First-principles data

At the r²SCAN level, Co90B10 glass (at.%) (remark: a learned potential made the glass; some cells are partly ordered; this method failed its lab check) shows a lattice thermal conductivity at room temperature of 0.97 W/m-K.

At the r²SCAN level, Fe67Nb7Ti7B19 glass (remark: a learned potential made the glass; this method failed its lab check) shows a lattice thermal conductivity at room temperature of 0.83 W/m-K.

At the r²SCAN level, Fe66Co14W10P10 glass (remark: a learned potential made the glass; some cells are partly ordered; this method failed its lab check) shows a lattice thermal conductivity at room temperature of 0.76 W/m-K.

At the r²SCAN level, Fe78B10P12 glass (remark: a learned potential made the glass; this method failed its lab check) shows a lattice thermal conductivity at room temperature of 0.88 W/m-K.

At the r²SCAN level, Fe82Zr5P13 glass (remark: a learned potential made the glass; this method failed its lab check) shows a lattice thermal conductivity at room temperature of 0.82 W/m-K.

At the r²SCAN level, Co60Y22Fe18 glass (remark: a learned potential made the glass; this method failed its lab check) shows a lattice thermal conductivity at room temperature of 0.66 W/m-K.

According to r²SCAN, Co63Nb13B24 glass (remark: a learned potential made the glass; this method failed its lab check) has a lattice thermal conductivity at room temperature of 0.84 W/m-K.

According to r²SCAN, Fe71Cr10Co5B14 glass (remark: a learned potential made the glass; this method failed its lab check) has a lattice thermal conductivity at room temperature of 0.94 W/m-K.

At the r²SCAN level, amorphous Co59Fe30Nb11 (remark: a learned potential made the glass; this method failed its lab check) shows a lattice thermal conductivity at room temperature of 0.93 W/m-K.

According to r²SCAN, Fe60Co29Nb11 glass (remark: a learned potential made the glass; some cells are partly ordered; this method failed its lab check) has a lattice thermal conductivity at room temperature of 0.93 W/m-K.

At the r²SCAN level, Co69Mo7P24 glass (remark: a learned potential made the glass; this method failed its lab check) shows a lattice thermal conductivity at room temperature of 0.80 W/m-K.

According to r²SCAN, Fe55Co20Y5B20 glass (remark: a learned potential made the glass; this method failed its lab check) has a lattice thermal conductivity at room temperature of 0.81 W/m-K.

According to r²SCAN, Co59Ta20Fe15B6 glass (remark: a learned potential made the glass; this method failed its lab check) has a lattice thermal conductivity at room temperature of 0.66 W/m-K.

At the r²SCAN level, amorphous Co69P20Mo6B5 (remark: a learned potential made the glass; this method failed its lab check) shows a lattice thermal conductivity at room temperature of 0.80 W/m-K.

According to r²SCAN, amorphous Fe68B16Si16 (remark: a learned potential made the glass; this method failed its lab check) has a lattice thermal conductivity at room temperature of 0.90 W/m-K.

According to r²SCAN, amorphous Fe64Si20B16 (remark: a learned potential made the glass; this method failed its lab check) has a lattice thermal conductivity at room temperature of 0.84 W/m-K.